Computed values

We ran harmonic phonons in HSE06 (as a correction to r²SCAN's) on Al2SiO5 (Pnnm) and found that its average phonon frequency (HSE06) is 526 cm-1, its E$_{ZPE}$ from HSE06 phonons is 97.8 meV atom⁻¹, its wavenumber of the softest cell-doubling phonon with the HSE06 hybrid functional (negative when imaginary) is 96 cm-1, its phonon ω$_{max}$ (HSE06) is 1122 cm-1, its HSE06-calculated single-axis √⟨u²⟩ of O at T = 0 K is 0.0512 Å and its HSE06 mean force constant of O is 351 N/m.
When Ca4GdSe5 (I4/m) (temperature: 300, mass of: Gd, mass: 40.1) is calculated with Boltzmann equation in r²SCAN, with Gd's mass set to 40.1 (remark: without scattering by electrons or spins; metallic, and in good metals electrons carry most of the heat; the lattice part leaves out scattering by electrons, so may be too high), the b-direction κ$_{ph}$ at 300 K from the Peierls–Boltzmann equation at the r²SCAN level, with one element assigned a different atomic mass is 15.83 W/mK and the κ$_L$ along c at 300 K (r2SCAN BTE, mass of one atomic species changed) is 17.61 W/mK.